Computed values

Cu$_2$CdSiSe$_4$ in I$\bar{4}$2m, (001) facet by the study of adsorption in HSE06 (starting from r2SCAN's structures) => C adsorption energy (HSE06) 5.03 eV
InAl$_2$N$_3$ (indium aluminum nitride) in Cmc2$_1$ by derived from HSE06, and from the study of self-trapping (r2SCAN, with the carrier's self-interaction removed), with any spin-orbit correction => calculated conduction band minimum relative to the small hole polaron level, with any spin-orbit correction to E$_g$ 2.87 eV